* KAgTe (P-6m2, no. 187): vdW-DF3-opt2 elastic constant C33 29.10 GPa, elastic constant C44 9.18 GPa, Hill-averaged Poisson ratio 0.275, isotropic aggregate V_P 3.125 km/s, polycrystalline shear wave velocity 1.740 km/s, Debye temperature from elastic wave velocities 182.1 K
* Mg3RhAg2 (P4/mmm): PET-MAD-S 1.6 (machine-learned potential) (remark: without LO-TO splitting) highest Γ-point phonon frequency 323 1/cm
* W2Ti2Si3Ge (Pm): PBEsol heat of formation -0.31 eV per atom
* Cs2SrMg2S4 (C2/m): LDA heat of formation -1.66 eV per atom
* PtAg3 (P6_3/mmc, no. 194): HSE06 calculated band gap 0.00 eV
* zinc-blende CdS (F-43m), +4.5% shear strain between [001] and [110]: HSE06 calculated band gap 2.03 eV; vs observed: unstrained CdS (sphalerite, F-43m): band gap = 2.42 eV (298 K)
* Ta2WRu (F-43m, no. 216): HSE06 average DOS within approximately ±0.2 eV of the Fermi level 0.353 states/eV per atom, average v_F 3.327 10⁵ m/s
* K2NiF4-type Ca2SiO4, +3% [001]/[100] shear strain: B3PW91 calculated smallest direct gap 7.236 eV
* Rb2InScS4 (P2/m, no. 10): PBEsol static relative permittivity 14.9
* FrScS2 (P6_3/mmc, no. 194): r2SCAN static relative permittivity 14.6
* Pt2P3N (P2_1, no. 4), uniaxial ε_[010] = -4.5%, ε_⊥ = 0: PBEsol frequency of the lowest Γ-point optical mode (negative values denote imaginary frequencies) 118.5 1/cm
* ZrCuGe (P-62m, no. 189): PBEsol compression modulus 145 GPa
* HfAl2Si (I-4m2, no. 119): r2SCAN (remark: doubtful) c-axis unscreened plasma energy 2.941 eV
* YPt2Al (R-3m): PET-MAD-S 1.6 (machine-learned potential) (remark: without LO-TO splitting) highest Γ-point phonon frequency 326 1/cm
* BaRh3B2 (P6/mmm, no. 191), (0001)-plane biaxial strain: +2%, cell clamped out of plane: HSE06 average DOS within approximately ±0.2 eV of the Fermi level 0.231 states/eV per atom, ΔE vs. the undeformed cell 15.37 meV/atom, average in-plane stress (σ_xx + σ_yy)/2 (tensile > 0) 8.514 GPa
* ZrGeO4 (I4_1/amd, no. 141): LAK direction-averaged hole mass m_h (harmonic mean) 2.624 m_0